Simulation summary

DFT (r2SCAN) gives Ti₂AlN on top of O-terminated diamond(001) an interface energy E_int of -6.88 J m⁻². DFT (r2SCAN) gives RhGa on top of β-Ga₂O₃(2̄01) an interface energy E_int of 1.60 J m⁻². DFT (r2SCAN) gives Mo on top of GaN(0001) an interface energy E_int of 1.56 J m⁻². DFT (r2SCAN) gives YPd₃ on top of ZnO(101̄0) an interface energy E_int of -0.07 J m⁻². DFT (r2SCAN) gives Ti₅Sn₃ on top of CdS(101̄0) an interface energy E_int of -0.50 J m⁻². DFT (r2SCAN) predicts that Gd5Si3 on Si(001), with segregated W has an interface energy E_int of 0.53 J m⁻². DFT (r2SCAN) gives V2Ga5 on β-Ga2O3(100) an interface energy E_int of 1.65 J m⁻². DFT (r2SCAN) predicts that WNi₄ on top of Si(001) has an interface energy E_int of -0.33 J m⁻².